Calculated properties

Within r2SCAN, AlLi8N in P3m1, No. 156 is found to have a ratio of the second-greatest to the greatest of the three principal plasma energies of 1, a share of sunlight that a flat surface absorbs of 9 %, a transmittance of daylight through a film 10 nm thick of 79 %, a plasmonic quality −ε1/ε2 at 800 nm of 7.18, a reflectance at 800 nm of 93 % and a contrast of the reflectance between polarisations at 800 nm of 5 points. NdLa4O3 in P63/mmc, No. 194 was studied in r2SCAN, where its ratio of the second-greatest to the greatest of the three principal plasma energies equals 1, its share of sunlight that a flat surface absorbs equals 41 %, its transmittance of daylight through a film 10 nm thick equals 43 %, its plasmonic quality −ε1/ε2 at 633 nm equals 0.35, its reflectance at 633 nm equals 53 % and its contrast of the reflectance between polarisations at 633 nm equals 1 points. Within r2SCAN, Li2InAl in F-43m is found to have a ratio of the second-greatest to the greatest of the three principal plasma energies of 1, a share of sunlight that a flat surface absorbs of 41 %, a transmittance of daylight through a film 10 nm thick of 10 %, a plasmonic quality −ε1/ε2 at 250 nm of 2.54, a reflectance at 250 nm of 79 % and a contrast of the reflectance between polarisations at 250 nm of 0 points. TiW6Re3 in P4/mmm was studied in r2SCAN, where its ratio of the second-greatest to the greatest of the three principal plasma energies equals 1, its share of sunlight that a flat surface absorbs equals 36 %, its transmittance of daylight through a film 10 nm thick equals 22 %, its plasmonic quality −ε1/ε2 at 633 nm equals 0.00, its reflectance at 633 nm equals 52 % and its contrast of the reflectance between polarisations at 633 nm equals 4 points.